{"compound": "substrate-free ZrO2 film with a thickness of 6 cation layers, cut parallel to the (111) plane of the polar Pca21 crystal", "system": "polar axis c, 1×2 cell, with 2 × (OH⁻ added on the positive face and H⁺ added on the negative face), doped with 2 La for Zr and 1 O vacancy per 92 Å² cell, dopants in the outermost cation layer at the polarization's positive face", "method": "one-shot HSE06 on r2SCAN+rVV10 orbitals and geometries", "remark": "the same calculation in r2SCAN+rVV10 missed its lab check", "segregation energy from the film's middle (negative if favorable) [eV per La]": -2.143}